Computed values

## interface-adjacent H interstitial in the HfO2/GaAs(110) heterostructure, 0.2 Å into the GaAs from interface 2, the lower (110) face of GaAs against HfO2, bonded to 1 O at charge +1, bonded to 2 Hf at charge -1
HSE06 hybrid DFT results
remark: one site in one model; one charge is only metastable; its depth differs with its charge; this method missed its lab check; includes rebonding
defect level above the GaAs VBM for a change of charge from 0 to -1 with atoms frozen in the initial-state geometry: 1.30 eV
Franck-Condon shift in the final state of the 0 → -1 charge transition: 1.50 eV
ΔQ (0/-1): 10.0 amu^½ Å

## interstitial hydrogen in amorphous indium silicon oxide (In:Si = 5:1), q = -1, d(H–In) = 1.81 Å, 2.27 Å, d_min(H···O) = 2.47 Å
r2SCAN meta-GGA results
remark: a learned potential made the glass; this method's wavenumbers just missed their lab check
harmonic ν_max of H: 1559 cm-1
H Bader charge: -0.44 e

## GeO2/Ge(001), Ge atom (bonded to 4 Ge at 2.45 to 2.46 Å; 8.4 Å into the Ge from the interface) in a stack
PBEsol ΔSCF on HSE06 geometries results
remark: atoms' shifts narrowly missed their lab check; one small model of the interface
EB − ⟨EB⟩ for Ge 2p (average taken inside the Ge layer): 0.01 eV
initial-state contribution to the Ge 2p core-level shift relative to the mean line inside the Ge: 0.01 eV
screening contribution to the Ge 2p binding energy shift relative to the average in the interior of the Ge layer: 0.00 eV

## HfZrO4 (Cmmm, orthorhombic), Sr_Zr defect
r2SCAN meta-GGA results
r_min(Sr–O), charge state q = -1: 2.30 Å
off-center displacement of Sr (charge state -1): 0.09 Å